Simulation summary

## β-LiAsSe2, nitrogen atom occupying a selenium lattice site (N(Se)), 4a position with (x, y, z) = (0.26, 0.29, 0.28)
r2SCAN with HSE06 band edges results
unpaired electrons (charge +1): 0.00
unpaired electrons (charge 0): 1
unpaired electrons (charge -1): 0.00